Relaxed structures from a DFT study of Ga on Si's site near the interface of SiO2 on the polar faces of Al0.25Ga0.75N

They can include metastable forms and reference structures, such as a clean host or a free molecule. Learned potentials proposed many of the starting structures, and made any amorphous part.

A periodic cell (Al20Ga60H6N75O73Si32, charge +3), relaxed in r2SCAN:
266
Lattice="11.4786 0 0 -0.4415 11.4701 0 0.8757 -0.6175 24.9292" pbc="T T T"
N 2.22 8.83 0.418
N 8.377 7.201 0.534
N 4.537 11.059 0.648
N 9.313 4.158 0.672
N 6.159 4.868 0.743
N 3.213 5.695 0.729
N 0.071 6.448 0.665
N 5.317 7.919 0.704
N 1.793 0.389 0.842
N 0.955 3.382 0.841
N 10.678 9.559 0.816
N 7.682 10.328 0.808
N 10.29 1.122 0.918
N 7.147 1.889 0.869
N 4.053 2.679 0.964
Ga 1.835 7.014 1.245
Ga 10.209 7.708 1.22
Ga 3.996 9.271 1.246
Ga 3.642 0.847 1.342
Ga 11.074 4.697 1.31
Ga 7.944 5.398 1.257
Ga 7.115 8.524 1.334
Al 0.973 10.043 1.282
Ga 6.73 0.09 1.402
Al 0.509 1.647 1.446
Ga 8.94 2.393 1.395
Ga 2.701 3.961 1.439
Al 4.938 6.149 1.384
Al 9.4 10.845 1.411
Ga 5.832 3.155 1.512
N 7.97 5.447 3.244
N 1.909 7.013 3.24
N 10.212 7.722 3.201
N 4.039 9.225 3.233
N 1.037 9.981 3.193
N 6.712 0.09 3.327
N 3.656 0.852 3.297
N 0.564 1.642 3.312
N 8.912 2.408 3.343
N 11.109 4.693 3.267
N 4.945 6.213 3.283
N 7.089 8.492 3.27
N 9.375 10.791 3.291
N 5.845 3.202 3.419
N 2.744 3.994 3.368
Ga 10.718 9.5 3.848
Ga 1.879 0.325 3.879
Ga 10.261 1.123 3.912
Ga 0.966 3.438 3.939
Ga 9.336 4.213 3.914
Al 6.258 4.974 3.926
Al 3.2 5.749 3.905
Ga 0.106 6.483 3.858
Ga 8.455 7.221 3.88
Al 5.358 7.982 3.874
Al 2.315 8.755 3.881
Ga 7.605 10.272 3.923
Ga 4.506 11.018 3.927
Ga 7.154 1.882 3.974
Ga 4.058 2.656 3.952
N 1.889 0.349 5.825
N 6.279 4.979 5.823
N 3.187 5.766 5.812
N 0.143 6.464 5.84
N 8.478 7.251 5.838
N 5.367 8.031 5.784
N 2.356 8.747 5.809
N 10.728 9.524 5.801
N 10.27 1.126 5.851
N 7.148 1.853 5.908
N 4.071 2.66 5.888
N 0.952 3.458 5.875
N 9.4 4.225 5.867
N 7.58 10.317 5.873
N 4.551 11.018 5.889
Al 11.141 4.714 6.444
Al 1.886 6.992 6.417
Ga 10.259 7.748 6.435
Al 4.095 9.263 6.449
Ga 1.012 10.037 6.444
Ga 9.386 10.795 6.43
Al 6.724 0.1 6.474
Ga 3.657 0.857 6.472
Ga 0.568 1.64 6.455
Ga 8.936 2.414 6.453
Ga 5.853 3.197 6.495
Ga 2.743 3.971 6.455
Ga 8.034 5.47 6.508
Ga 4.966 6.252 6.505
Ga 7.132 8.512 6.483
N 11.157 4.694 8.336
N 1.906 6.976 8.327
N 6.744 0.128 8.369
N 3.649 0.909 8.428
N 0.618 1.605 8.399
N 8.95 2.407 8.378
N 2.794 3.936 8.399
N 10.248 7.783 8.389
N 7.116 8.496 8.448
N 4.151 9.245 8.365
N 1.037 10.104 8.419
N 9.41 10.795 8.366
N 5.839 3.237 8.454
N 8.009 5.456 8.466
N 5.037 6.254 8.507
Ga 0.103 6.485 8.934
Ga 2.36 8.77 8.918
Al 1.93 0.394 9
Ga 10.289 1.124 8.967
Ga 7.184 1.926 9.035
Al 4.099 2.69 8.964
Ga 1.016 3.414 9.016
Ga 9.397 4.187 9.02
Ga 3.251 5.702 9.043
Ga 10.736 9.55 9.034
Ga 7.637 10.301 8.986
Ga 4.546 11.063 9
Al 6.3 4.955 9.146
Ga 8.494 7.25 9.088
Al 5.408 8.021 9.137
N 4.078 2.734 10.821
N 1.965 0.416 10.947
N 10.297 1.153 10.87
N 9.436 4.13 10.941
N 0.132 6.535 10.863
N 2.349 8.72 10.879
N 7.689 10.319 10.896
N 7.25 1.943 10.986
N 0.992 3.352 10.959
N 3.191 5.746 11.042
N 8.523 7.264 11.028
N 10.779 9.6 11.031
N 4.548 11.06 10.972
N 6.319 4.938 11.114
N 5.358 8.104 11.109
Al 1.86 6.983 11.23
Ga 1.117 10.085 11.409
Ga 6.783 0.14 11.518
Ga 3.773 0.981 11.46
Al 0.552 1.591 11.53
Ga 11.202 4.707 11.511
Ga 9.416 10.872 11.542
Al 9.01 2.392 11.578
Al 3.986 9.372 11.635
Ga 5.811 3.093 11.659
Ga 2.744 3.914 11.674
Ga 8.145 5.442 11.687
Ga 10.299 7.769 11.728
Ga 7.211 8.57 11.671
Ga 4.98 6.256 11.782
O 5.132 2.072 13.143
O 3.043 9.823 13.101
O 11.792 1.073 13.165
H 2.746 3.762 13.201
O 11.49 5.188 13.235
H 10.499 7.921 13.248
O 7.023 -0.065 13.275
O 9.346 2.18 13.262
O 8.82 5.349 13.368
O 7.653 8.951 13.409
O 5.082 6.173 13.594
O 9.212 11.087 13.626
Si 10.38 1.156 13.946
Si 7.652 10.45 13.988
Si 10.207 5.276 14.201
Si 3.299 9.361 14.646
O 3.31 7.754 14.701
Si 5.335 2.298 14.762
O 6.551 3.408 14.849
Si 4.235 6.433 14.943
O 4.747 9.929 15.012
O 3.135 5.25 15.15
O 10.269 4.005 15.182
O 10.277 6.562 15.214
O 3.917 2.779 15.402
O 10.712 1.488 15.493
O 7.246 10.589 15.542
O 5.735 0.981 15.621
O 1.283 3.241 15.634
O 2.128 9.89 15.639
Si 2.782 3.839 15.868
O 7.958 5.606 15.933
Si 5.681 10.906 15.89
Si 11.198 2.98 15.997
Si 7.278 4.102 16.131
O 5.19 6.661 16.266
Si 9.137 6.703 16.35
O 8.908 8.322 16.547
O 11.165 9.793 16.555
O 8.268 3.034 16.836
Si 1.248 9.684 16.965
O 6.045 4.362 17.157
O 2.784 4.17 17.438
Si 9.77 9.448 17.353
O 5.409 10.43 17.406
O 1.541 8.074 17.512
O 10.785 3.166 17.563
Si 5.726 5.885 17.61
O 8.921 10.787 17.687
O 9.63 6.239 17.828
Si 9.252 3.033 18.138
O 1.73 10.639 18.164
O 7.058 6.386 18.424
O 4.508 5.81 18.664
Si 3.491 4.559 18.82
O 10.31 8.934 18.802
O 1.68 8.073 18.919
Si 5.425 10.888 18.934
O 9.194 1.648 18.956
Si 8.516 5.846 18.959
Si 8.884 0.075 19.056
O 4.859 0.664 19.089
O 8.72 4.236 19.112
O 4.244 3.238 19.322
O 7.321 -0.09 19.351
Si 2.08 -0.321 19.711
O 2.415 1.27 19.718
Ga 1.342 6.414 19.652
Si 3.965 1.766 19.849
O 2.366 5.031 19.867
O 4.981 9.646 19.925
Si 10.396 9.762 20.208
O 11.698 10.71 20.304
O 9.168 10.803 20.305
O 8.805 6.61 20.352
O 11.394 6.201 20.607
O 2.714 10.529 20.76
Si 10.137 6.983 21.196
Si 4.074 9.839 21.243
O 10.381 8.584 21.304
O 4.446 1.837 21.387
O 5.432 -0.505 22.179
O 3.676 8.608 22.21
Si 5.129 1.133 22.611
O 9.984 6.401 22.714
O 1.57 7.271 23.145
O 6.023 8.62 23.208
O 6.426 1.739 23.318
O 5.23 3.988 23.317
O 11.403 4.231 23.274
O 10.084 1.884 23.388
O 8.668 4.031 23.35
O 2.669 4.634 23.362
O 7.301 6.231 23.44
O 8.093 -0.578 23.479
O 1.447 0.857 23.474
O 4.629 6.501 23.5
O 8.623 8.342 23.499
Si 2.671 8.363 23.506
Ga 1.112 5.544 23.63
O 2.018 9.872 23.559
O 10.243 10.343 23.587
O 3.995 0.736 23.719
Ga 6.946 3.619 23.731
Ga 5.962 10.326 23.713
Si 10.114 3.437 23.776
Si 8.826 6.768 23.751
Ga 11.188 0.583 23.862
Si 4.123 4.988 23.862
Si 6.046 7.195 23.862
Si 2.615 -0.059 24.022
Si 8.769 9.86 23.959
H 1.872 2.768 24.744
H 11.497 9.03 24.723
H 7.994 1.231 24.773
H 4.983 2.115 24.881

A periodic cell (Al20Ga60H6N75O73Si32, charge +2, net moment 1 μB), relaxed in r2SCAN:
266
Lattice="11.4786 0 0 -0.4415 11.4701 0 0.8757 -0.6175 24.9292" pbc="T T T"
N 2.211 8.834 0.408
N 8.367 7.209 0.532
N 4.527 11.062 0.643
N 9.303 4.162 0.657
N 6.15 4.871 0.731
N 3.204 5.697 0.717
N 0.061 6.45 0.654
N 5.308 7.922 0.695
N 1.781 0.392 0.829
N 0.944 3.384 0.829
N 10.668 9.565 0.805
N 7.673 10.333 0.794
N 10.279 1.127 0.905
N 7.137 1.894 0.857
N 4.043 2.682 0.955
Ga 1.824 7.015 1.242
Ga 10.201 7.713 1.22
Ga 3.986 9.274 1.245
Ga 3.631 0.851 1.342
Ga 11.062 4.699 1.308
Ga 7.934 5.401 1.257
Ga 7.105 8.531 1.334
Al 0.962 10.046 1.279
Ga 6.722 0.097 1.4
Al 0.497 1.65 1.442
Ga 8.928 2.399 1.391
Ga 2.69 3.963 1.435
Al 4.928 6.151 1.379
Al 9.39 10.851 1.408
Ga 5.822 3.158 1.507
N 7.956 5.45 3.233
N 1.898 7.014 3.229
N 10.201 7.724 3.192
N 4.027 9.227 3.224
N 1.026 9.983 3.183
N 6.7 0.095 3.318
N 3.644 0.855 3.289
N 0.552 1.644 3.302
N 8.899 2.412 3.33
N 11.096 4.694 3.256
N 4.933 6.216 3.273
N 7.076 8.496 3.261
N 9.363 10.795 3.28
N 5.833 3.206 3.409
N 2.732 3.997 3.358
Ga 10.703 9.504 3.845
Ga 1.866 0.329 3.878
Ga 10.246 1.128 3.908
Ga 4.047 2.661 3.95
Ga 0.953 3.441 3.934
Ga 9.323 4.216 3.912
Al 6.246 4.977 3.923
Al 3.188 5.75 3.901
Ga 0.092 6.483 3.857
Ga 8.442 7.223 3.877
Al 5.347 7.984 3.87
Al 2.302 8.757 3.875
Ga 7.592 10.277 3.921
Ga 4.495 11.022 3.924
Ga 7.143 1.889 3.972
N 1.877 0.347 5.819
N 10.255 1.127 5.84
N 6.267 4.978 5.814
N 3.175 5.763 5.802
N 0.132 6.459 5.829
N 8.463 7.25 5.825
N 5.355 8.03 5.774
N 2.344 8.743 5.796
N 10.713 9.522 5.791
N 7.135 1.855 5.899
N 4.058 2.66 5.881
N 0.939 3.458 5.865
N 9.387 4.226 5.858
N 7.564 10.318 5.862
N 4.54 11.017 5.881
Ga 0.551 1.64 6.446
Al 11.127 4.71 6.441
Al 1.873 6.988 6.412
Ga 10.245 7.744 6.427
Al 4.084 9.26 6.44
Ga 0.998 10.031 6.434
Ga 9.373 10.798 6.421
Al 6.713 0.102 6.469
Ga 3.644 0.856 6.467
Ga 8.924 2.415 6.45
Ga 5.841 3.196 6.495
Ga 2.728 3.969 6.454
Ga 8.023 5.47 6.506
Ga 4.954 6.249 6.502
Ga 7.122 8.512 6.477
N 11.143 4.687 8.328
N 1.896 6.971 8.316
N 6.728 0.129 8.357
N 3.634 0.905 8.423
N 0.601 1.605 8.385
N 8.935 2.407 8.373
N 2.783 3.931 8.394
N 10.231 7.77 8.371
N 7.105 8.492 8.435
N 4.138 9.238 8.352
N 1.02 10.094 8.407
N 9.391 10.796 8.351
N 5.826 3.236 8.45
N 7.995 5.45 8.461
N 5.025 6.248 8.498
Ga 0.086 6.482 8.928
Ga 2.349 8.762 8.906
Al 1.905 0.39 8.969
Ga 10.269 1.124 8.955
Ga 7.17 1.925 9.033
Al 4.087 2.691 8.961
Ga 1.001 3.415 9.014
Ga 9.381 4.186 9.02
Ga 3.239 5.697 9.04
Ga 10.703 9.539 9.005
Ga 7.617 10.299 8.973
Ga 4.537 11.054 8.984
Al 6.289 4.953 9.145
Ga 8.477 7.245 9.083
Al 5.4 8.016 9.123
N 4.074 2.714 10.821
N 0.13 6.518 10.848
N 1.931 0.397 10.914
N 10.285 1.148 10.86
N 9.424 4.125 10.943
N 2.336 8.716 10.877
N 7.668 10.314 10.884
N 7.24 1.934 10.982
N 0.989 3.343 10.954
N 3.184 5.738 11.038
N 8.516 7.248 11.022
N 10.741 9.578 10.992
N 4.534 11.044 10.959
N 6.309 4.932 11.115
N 5.354 8.093 11.087
Al 1.849 6.97 11.218
Ga 1.064 10.063 11.323
Ga 3.736 0.951 11.377
Ga 6.772 0.134 11.512
Al 0.537 1.587 11.512
Ga 11.197 4.7 11.506
Ga 9.401 10.864 11.506
Al 9.002 2.385 11.566
Al 3.99 9.349 11.626
Ga 5.807 3.084 11.662
Ga 2.736 3.899 11.685
Ga 8.146 5.436 11.689
Ga 10.293 7.753 11.723
Ga 7.211 8.561 11.652
Ga 4.975 6.251 11.769
O 3.138 9.738 13.135
O 11.793 1.082 13.154
O 5.183 2.118 13.178
H 2.782 3.746 13.204
O 11.488 5.184 13.232
H 10.542 7.896 13.228
O 7.003 -0.086 13.274
O 9.338 2.178 13.256
O 8.815 5.356 13.382
O 7.656 8.935 13.396
O 5.069 6.233 13.589
O 9.212 11.085 13.599
Si 10.378 1.152 13.926
Si 7.656 10.437 13.959
Si 10.21 5.278 14.199
Si 3.339 9.346 14.691
Si 5.377 2.314 14.786
O 6.582 3.433 14.897
O 3.33 7.75 14.863
Si 4.266 6.425 14.97
O 4.756 9.945 15.111
O 10.28 4.004 15.186
O 3.178 5.233 15.165
O 10.293 6.556 15.23
O 10.72 1.482 15.478
O 3.954 2.765 15.451
O 7.291 10.585 15.526
O 5.799 1 15.648
O 1.306 3.228 15.629
O 2.116 9.903 15.624
Si 2.805 3.826 15.872
Si 5.744 10.925 15.914
Si 11.216 2.972 15.979
O 7.994 5.591 15.992
Si 7.321 4.087 16.181
O 5.26 6.613 16.276
Si 9.173 6.697 16.373
O 8.917 8.315 16.576
O 11.14 9.833 16.564
O 8.309 3.005 16.87
Si 1.227 9.714 16.938
O 6.104 4.331 17.233
O 2.781 4.172 17.446
Si 9.754 9.458 17.373
O 5.545 10.459 17.448
O 1.47 8.066 17.482
O 10.829 3.15 17.56
Si 5.773 5.864 17.636
O 8.886 10.778 17.736
O 9.674 6.254 17.859
Si 9.307 3.023 18.156
O 1.737 10.623 18.159
O 7.09 6.379 18.465
O 4.531 5.806 18.669
Si 3.513 4.556 18.813
O 10.326 8.946 18.814
O 1.657 8.035 18.859
O 9.259 1.648 18.996
Si 8.557 5.843 18.979
Si 5.475 10.91 18.97
Si 8.899 0.087 19.111
O 4.869 0.658 19.081
O 8.78 4.235 19.126
O 4.262 3.234 19.315
O 7.338 -0.026 19.454
Ga 1.334 6.371 19.636
Si 2.096 -0.322 19.702
O 2.43 1.268 19.703
Si 3.979 1.763 19.84
O 2.396 5.027 19.875
O 5.017 9.654 19.94
Si 10.418 9.762 20.225
O 11.716 10.717 20.304
O 9.187 10.795 20.346
O 8.834 6.609 20.375
O 11.416 6.188 20.631
O 2.732 10.516 20.737
Si 10.163 6.982 21.218
Si 4.088 9.837 21.246
O 10.429 8.578 21.313
O 4.451 1.834 21.379
O 5.425 -0.503 22.187
O 3.676 8.604 22.202
Si 5.126 1.137 22.613
O 10.001 6.408 22.736
O 1.566 7.275 23.135
O 6.022 8.623 23.198
O 6.422 1.744 23.314
O 5.225 3.991 23.302
O 8.662 4.033 23.331
O 11.4 4.23 23.258
O 2.665 4.642 23.345
O 10.079 1.89 23.369
O 7.302 6.239 23.432
O 8.085 -0.576 23.462
O 1.438 0.855 23.454
O 4.629 6.502 23.488
O 8.625 8.348 23.48
Si 2.667 8.366 23.502
O 2.023 9.879 23.537
Ga 1.104 5.546 23.627
O 10.234 10.352 23.567
O 3.982 0.75 23.71
Ga 6.941 3.627 23.731
Ga 5.958 10.325 23.719
Si 10.108 3.441 23.765
Si 8.824 6.777 23.754
Ga 11.179 0.59 23.859
Si 4.118 4.991 23.853
Si 6.043 7.199 23.857
Si 8.764 9.866 23.948
Si 2.606 -0.054 24.014
H 1.861 2.77 24.733
H 11.487 9.033 24.712
H 7.983 1.237 24.762
H 4.972 2.119 24.873

A periodic cell (Al20Ga60H6N75O73Si32, charge +2, net moment 1 μB), relaxed in r2SCAN:
266
Lattice="11.4786 0 0 -0.4415 11.4701 0 0.8757 -0.6175 24.9292" pbc="T T T"
N 2.242 8.837 0.415
N 8.403 7.198 0.527
N 4.552 11.062 0.644
N 9.333 4.159 0.655
N 6.181 4.873 0.734
N 3.232 5.7 0.715
N 0.092 6.447 0.66
N 5.339 7.924 0.692
N 0.972 3.382 0.834
N 10.692 9.563 0.807
N 7.7 10.334 0.792
N 1.797 0.389 0.851
N 10.304 1.125 0.904
N 7.163 1.894 0.856
N 4.073 2.688 0.97
Ga 1.854 7.018 1.246
Ga 10.233 7.711 1.225
Ga 3.655 0.854 1.346
Ga 11.091 4.698 1.313
Ga 7.967 5.398 1.262
Ga 7.137 8.528 1.329
Ga 4.014 9.274 1.25
Al 0.987 10.043 1.289
Ga 6.746 0.096 1.4
Ga 8.954 2.397 1.394
Ga 2.716 3.968 1.441
Al 4.957 6.154 1.38
Al 9.415 10.849 1.413
Al 0.518 1.651 1.454
Ga 5.852 3.161 1.516
N 7.983 5.451 3.234
N 1.923 7.017 3.232
N 10.226 7.726 3.195
N 4.053 9.229 3.226
N 1.049 9.983 3.191
N 6.725 0.096 3.317
N 3.667 0.857 3.292
N 0.574 1.647 3.309
N 8.924 2.413 3.331
N 11.12 4.696 3.258
N 4.959 6.218 3.272
N 7.103 8.497 3.256
N 9.387 10.796 3.282
N 5.86 3.209 3.414
N 2.756 4.001 3.362
Ga 1.889 0.331 3.883
Ga 10.269 1.128 3.914
Ga 0.976 3.444 3.939
Ga 9.348 4.218 3.916
Al 6.272 4.98 3.926
Al 3.213 5.754 3.905
Ga 0.117 6.484 3.861
Ga 8.467 7.225 3.88
Al 5.374 7.987 3.87
Al 2.327 8.759 3.881
Ga 10.726 9.505 3.853
Ga 7.616 10.278 3.922
Ga 4.519 11.025 3.926
Ga 7.168 1.889 3.976
Ga 4.072 2.663 3.953
N 1.899 0.352 5.823
N 10.278 1.129 5.842
N 6.291 4.984 5.814
N 3.197 5.771 5.804
N 0.154 6.463 5.832
N 8.485 7.254 5.826
N 5.379 8.036 5.773
N 2.366 8.749 5.801
N 10.734 9.526 5.797
N 7.159 1.857 5.902
N 4.081 2.664 5.884
N 0.959 3.463 5.867
N 9.41 4.231 5.858
N 7.586 10.321 5.862
N 4.561 11.021 5.881
Ga 0.572 1.645 6.449
Al 11.148 4.714 6.447
Al 1.893 6.995 6.415
Ga 10.266 7.747 6.431
Al 4.107 9.264 6.442
Ga 1.019 10.037 6.44
Ga 9.392 10.802 6.427
Al 6.735 0.104 6.47
Ga 3.667 0.859 6.47
Ga 8.951 2.419 6.451
Ga 5.865 3.203 6.495
Ga 2.748 3.975 6.451
Ga 8.047 5.474 6.511
Ga 4.978 6.256 6.5
Ga 7.145 8.516 6.483
N 11.161 4.693 8.332
N 1.911 6.984 8.319
N 6.744 0.129 8.355
N 3.653 0.909 8.427
N 0.62 1.613 8.388
N 8.964 2.415 8.367
N 2.798 3.941 8.387
N 10.249 7.774 8.372
N 7.124 8.498 8.441
N 4.16 9.244 8.354
N 1.037 10.104 8.415
N 9.406 10.803 8.357
N 5.848 3.246 8.45
N 8.017 5.457 8.463
N 5.045 6.26 8.491
Al 4.103 2.703 8.945
Ga 0.1 6.488 8.931
Ga 2.371 8.774 8.906
Al 1.922 0.402 8.973
Ga 10.289 1.132 8.96
Ga 7.2 1.924 9.011
Ga 1.017 3.424 9.017
Ga 9.398 4.191 9.027
Ga 3.258 5.708 9.027
Ga 10.713 9.543 9.002
Ga 7.632 10.303 8.982
Ga 4.557 11.056 8.992
Al 6.309 4.971 9.139
Ga 8.495 7.25 9.089
Al 5.421 8.021 9.129
N 4.085 2.735 10.802
N 1.946 0.412 10.926
N 10.307 1.153 10.869
N 7.277 1.933 10.949
N 0.148 6.526 10.852
N 2.355 8.736 10.88
N 7.675 10.321 10.895
N 1.005 3.352 10.961
N 9.434 4.136 10.951
N 3.199 5.758 11.012
N 8.536 7.254 11.029
N 10.749 9.581 10.993
N 4.543 11.043 10.971
N 6.32 4.962 11.114
N 5.374 8.093 11.098
Al 1.867 6.987 11.195
Ga 1.068 10.073 11.291
Ga 3.762 0.97 11.356
Ga 6.783 0.152 11.524
Al 0.551 1.6 11.529
Ga 11.21 4.709 11.502
Ga 9.41 10.87 11.494
Al 9.023 2.393 11.556
Ga 5.85 3.105 11.572
Al 4.014 9.343 11.648
Ga 2.753 3.924 11.662
Ga 8.171 5.441 11.693
Ga 10.311 7.758 11.725
Ga 7.235 8.563 11.658
Ga 4.971 6.258 11.777
O 5.336 2.05 13.043
O 11.782 1.117 13.182
H 2.809 3.85 13.183
O 11.46 5.182 13.242
H 10.56 7.894 13.234
O 3.194 9.621 13.194
O 6.982 -0.14 13.283
O 9.309 2.17 13.261
O 8.764 5.391 13.422
O 7.681 8.91 13.416
O 4.898 6.243 13.612
O 9.204 11.084 13.629
Si 10.356 1.154 13.936
Si 7.652 10.413 13.972
Si 10.172 5.263 14.184
Si 5.399 2.287 14.639
Si 3.326 9.315 14.767
O 6.532 3.463 14.889
O 3.869 2.663 15.036
Si 4.197 6.392 15.047
O 3.272 7.737 15.08
O 10.246 3.982 15.172
O 4.72 9.932 15.228
O 10.284 6.501 15.289
O 3.135 5.191 15.353
O 10.692 1.481 15.504
O 7.265 10.56 15.542
O 5.809 1.028 15.568
O 2.067 9.962 15.634
O 1.285 3.231 15.689
Si 2.858 3.656 15.797
Si 5.73 10.969 15.921
Si 11.19 2.975 15.974
O 8.001 5.512 16.118
Si 7.272 4.016 16.214
O 5.277 6.513 16.295
Si 9.16 6.627 16.412
O 11.036 9.892 16.595
O 8.885 8.215 16.688
O 8.269 2.91 16.868
Si 1.134 9.808 16.915
O 3.266 3.516 17.342
O 6.084 4.223 17.3
O 0.379 7.393 17.372
Si 9.672 9.444 17.42
O 1.437 8.162 17.548
O 5.498 10.706 17.491
O 10.784 3.24 17.562
Si 5.647 5.736 17.678
O 8.727 10.702 17.791
O 9.706 6.127 17.959
Si 9.27 2.959 18.145
O 1.644 10.6 18.218
O 6.982 6.27 18.524
Si 3.179 4.5 18.61
O 1.715 5.13 18.644
O 4.318 5.676 18.593
Ga 11.653 5.951 18.702
O 10.271 8.941 18.85
Si 5.794 -0.281 18.994
O 9.35 1.586 18.969
Si 8.802 0.081 19.146
O 4.746 0.96 19.096
O 8.709 4.145 19.143
Si 8.425 5.741 19.055
O 7.242 0.208 19.496
Si 1.987 -0.337 19.774
O 2.258 1.251 19.799
O 3.598 3.492 19.8
O 4.923 9.877 19.904
Si 3.742 1.91 19.976
Si 10.309 9.743 20.278
O 11.348 6.27 20.411
O 8.74 6.54 20.409
O 9.05 10.747 20.376
O 11.604 10.693 20.36
O 2.64 10.516 20.788
Si 10.123 6.942 21.186
O 10.304 8.544 21.334
Si 4.044 9.897 21.257
O 4.366 1.833 21.458
O 5.41 -0.481 22.212
O 3.706 8.635 22.203
Si 5.12 1.153 22.652
O 10.019 6.37 22.703
O 1.582 7.287 23.166
O 6.065 8.621 23.186
O 6.438 1.757 23.31
O 5.26 4.008 23.3
O 8.694 4.029 23.328
O 11.431 4.238 23.255
O 2.697 4.645 23.336
O 10.12 1.894 23.355
O 7.332 6.234 23.428
O 1.466 0.851 23.457
O 4.654 6.514 23.488
O 8.668 8.334 23.497
Si 2.695 8.369 23.504
O 10.249 10.357 23.545
O 7.66 10.882 23.456
Ga 1.143 5.551 23.635
O 2.049 9.882 23.554
Ga 6.971 3.638 23.741
Si 8.861 6.76 23.749
Ga 5.972 10.319 23.718
O 4.008 0.751 23.773
Si 10.143 3.442 23.766
Ga 11.205 0.588 23.863
Si 4.147 4.999 23.851
Si 6.075 7.201 23.854
Si 8.786 9.86 23.947
Si 2.625 -0.055 24.04
H 1.889 2.766 24.738
H 11.518 9.026 24.714
H 8.005 1.239 24.761
H 5.004 2.131 24.889
